First-principles data

Crystal; Space group; Method; Remark; Result
Cd2Hg2SeTe3; P3m1; DFT-PBEsol; -; "shear modulus (VRH average) 13.22 GPa; isotropic Young's modulus in the Voigt–Reuss–Hill (VRH) scheme 35.97 GPa; elastic tensor component C11 61.30 GPa; elastic tensor component C12 36.67 GPa; elastic tensor component C13 29.29 GPa; elastic tensor component C33 73.03 GPa"
InAsO4; Cmmm, no. 65; SevenNet-0 (machine-learned potential); -; "shear modulus (VRH average) 73.32 GPa; isotropic Young's modulus in the Voigt–Reuss–Hill (VRH) scheme 193.1 GPa; ν_VRH 0.317; longitudinal wave velocity of the polycrystalline aggregate 6.715 km/s; S-wave velocity of the polycrystalline material 3.479 km/s; Debye temperature Θ_D from the average sound velocity 512.3 K"
Ba3Mg2As4; C2/m, no. 12; PET-MAD-S 1.6 (machine-learned potential); -; "shear modulus (VRH average) 26.87 GPa; isotropic Young's modulus in the Voigt–Reuss–Hill (VRH) scheme 65.93 GPa; ν_VRH 0.227; longitudinal wave velocity of the polycrystalline aggregate 4.017 km/s; S-wave velocity of the polycrystalline material 2.388 km/s; Debye temperature Θ_D from the average sound velocity 254.0 K"
KNa5O2S; Cm; DFT-r2SCAN; -; "shear modulus (VRH average) 13.54 GPa; isotropic Young's modulus in the Voigt–Reuss–Hill (VRH) scheme 34.82 GPa; highest phonon frequency at q = 0 for the cell used in the calculation 401.5 1/cm; mixing energy relative to K6O2S and Na6O2S in the P-31m structure -4.113 meV per atom; ν_VRH 0.286; longitudinal wave velocity of the polycrystalline aggregate 4.909 km/s"
Mg3PtPd2; P4/mmm, no. 123; MACE-MPA-0 (machine-learned potential); doubtful: it relaxed to a cell whose proportions differ from the given one's by over 8%; "shear modulus (VRH average) 29.78 GPa; isotropic Young's modulus in the Voigt–Reuss–Hill (VRH) scheme 80.94 GPa; elastic tensor component C11 106.7 GPa; elastic tensor component C12 90.28 GPa; elastic tensor component C13 89.04 GPa; elastic tensor component C33 109.6 GPa"
Lu2Ni2GeSi; P-6m2, no. 187; PET-OMat-S (machine-learned potential); -; "shear modulus (VRH average) 55.33 GPa; isotropic Young's modulus in the Voigt–Reuss–Hill (VRH) scheme 141.1 GPa; elastic tensor component C11 215.3 GPa; elastic tensor component C12 91.88 GPa; elastic tensor component C13 75.17 GPa; elastic tensor component C33 103.4 GPa"
Mg2Sc2Ag3Zn; P-4m2; PET-OMat-S (machine-learned potential); -; "shear modulus (VRH average) 27.93 GPa; isotropic Young's modulus in the Voigt–Reuss–Hill (VRH) scheme 74.06 GPa; elastic tensor component C11 119.7 GPa; elastic tensor component C12 30.62 GPa; elastic tensor component C13 61.58 GPa; elastic tensor component C33 90.52 GPa"
LiZrRhGe; F-43m, no. 216; DFT-PBEsol; -; "shear modulus (VRH average) 71.18 GPa; isotropic Young's modulus in the Voigt–Reuss–Hill (VRH) scheme 184.1 GPa; elastic tensor component C11 205.8 GPa; elastic tensor component C12 119.8 GPa; elastic tensor component C44 99.83 GPa"
Ti2Sn2PtS10; P-3m1; rVV10; -; "shear modulus (VRH average) 24.24 GPa; isotropic Young's modulus in the Voigt–Reuss–Hill (VRH) scheme 60.90 GPa; elastic tensor component C11 135.6 GPa; elastic tensor component C12 37.46 GPa; elastic tensor component C13 16.68 GPa"
LaZnAs; P3m1, no. 156; SevenNet-0 (machine-learned potential); -; "shear modulus (VRH average) 13.48 GPa; isotropic Young's modulus in the Voigt–Reuss–Hill (VRH) scheme 37.82 GPa; elastic tensor component C11 84.85 GPa; elastic tensor component C12 60.01 GPa; elastic tensor component C13 55.86 GPa; elastic tensor component C33 73.12 GPa"
Sc2YAlO6; R-3, no. 148; DFT-PBEsol; -; "shear modulus (VRH average) 83.50 GPa; isotropic Young's modulus in the Voigt–Reuss–Hill (VRH) scheme 212.7 GPa; elastic tensor component C11 349.2 GPa; elastic tensor component C12 131.3 GPa; elastic tensor component C13 66.77 GPa"
Rb2H2S; I4/mmm, no. 139; PET-OMAD-S (machine-learned potential); -; "shear modulus (VRH average) 15.00 GPa; isotropic Young's modulus in the Voigt–Reuss–Hill (VRH) scheme 35.42 GPa; elastic tensor component C11 41.21 GPa; elastic tensor component C12 16.72 GPa; elastic tensor component C13 2.30 GPa; elastic tensor component C33 42.63 GPa"